When the band of the C-C stretch of CH bonded to two C and Ru (mixed with the bend of CH bonded to two C and Ru; 3 modes per cell) at the reacting site before the step O-H* + O-Ru(EtCp)* → (O)2Ru* + EtCpH (earlier: Ru(EtCp)(dmpd) binds at O-H and loses dmpd as Hdmpd; dmpd = 2,4-dimethylpentadienyl) on amorphous SiO2 with a surface OH density of 4.1 nm⁻² (1.5 nm² per periodic cell) is calculated with r²SCAN+rVV10 (remark: such values missed their lab check in r2SCAN+rVV10; one small patch, and a learned potential made the glass), the intensity-weighted band center in the harmonic approximation is 1395 cm-1 and the harmonic frequency ω of the deuterated analog (D for H) is 1332 cm-1.